When Nb on Zr's site next to Sr on Zr's site in monoclinic ZrO2 (P21/c) (charge -2, spin 1/2, about C1 symmetry, nucleus: Nb with 7 O at 1.94 to 2.29 Å, part of the defect and with the most spin) is calculated with PBEsol on HSE06 geometries (remark: transition-metal guests' couplings missed their lab check; the orbital term is left out, and may be large), the dipolar ⁹³Nb hyperfine coupling T (A∥ = A_iso + 2T) is -84.9 MHz.
When In_Hf–Nb_Hf in monoclinic hafnia (charge -1, spin 1/2, about C1 symmetry, nucleus: Nb with 7 O at 1.94 to 2.27 Å, part of the defect and with the most spin) is calculated with DD-PBE0 on HSE06 geometries (remark: transition-metal guests' couplings missed their lab check; the orbital term is left out, and may be large), the dipolar ⁹³Nb hyperfine coupling T (A∥ = A_iso + 2T) is 111 MHz.